Computed values

r²SCAN gives a (100)-oriented half-Heusler HfPdSn surface (F$\bar{4}$3m) (top layer HfSn, then Pd and, on the other side, top layer Pd, then HfSn) an average surface formation energy of 1.83 J m⁻² and an isotropic part of the mean tensile surface stress of 2.1 N/m. r²SCAN gives a (100) slab of spurrite (CCa$_5$O$_{11}$Si$_2$) (top layer 2 O, then Ca and, on the other side, top layer O, then C) an average surface formation energy of 0.87 J m⁻², an E$_{SS}$ − E$_V$ (filled surface states) of 0.75 eV, an onset of empty surface states below the bulk CB edge of 0.45 eV and an isotropic part of the mean tensile surface stress of 0.6 N/m. r2SCAN+rVV10 gives a (110)-oriented AlGaTe$_3$ surface (Cc) (top layer Te, then AlTe and, on the other side, top layer Ga, then Te) an average surface formation energy of 0.55 J m⁻² and an isotropic part of the mean tensile surface stress of 0.0 N/m. r2SCAN+rVV10 gives the (100) surface of Y2MnSe4 (Fd-3m) (ending in half a plane of Mn over Y2Se4) an average surface formation energy of 0.64 J m⁻², an E$_{SS}$ − E$_V$ (filled surface states) of 0.31 eV and an isotropic part of the mean tensile surface stress of 0.6 N/m. r²SCAN predicts that a (100)-oriented half-Heusler GdPtSb surface (top layer GdSb, then Pt and, on the other side, top layer Pt, then GdSb) has an average surface formation energy of 1.20 J m⁻² and an isotropic part of the mean tensile surface stress of 0.0 N/m. r²SCAN predicts that the (010) surface of MgZrZnIn (Pmmm) (ending in MgIn over ZrZn and, on the other side, ending in ZrZn over MgIn) has an average surface formation energy of 1.48 J m⁻² and an isotropic part of the mean tensile surface stress of 1.6 N/m. r²SCAN gives the (11-1) surface of Fe6Ga5 (C2/m) (ending in half a plane of Ga over Fe, Ga, Fe, Ga, Fe, 2 Ga and Fe and, on the other side, ending in half a plane of Ga over Fe, Fe, Fe, Fe, 2 Ga, Fe, 2 Ga, Fe, Fe, Fe, Fe, 2 Ga and Fe) an average surface formation energy of 1.71 J m⁻² and an isotropic part of the mean tensile surface stress of 0.9 N/m. r²SCAN predicts that a (110)-oriented B$_2$Fe$_3$ surface (P4/mbm) (top layer half a layer of B, then Fe and, on the other side, top layer half a layer of B, then Fe$_2$B$_2$) has an average surface formation energy of 3.00 J m⁻² and an isotropic part of the mean tensile surface stress of 3.6 N/m.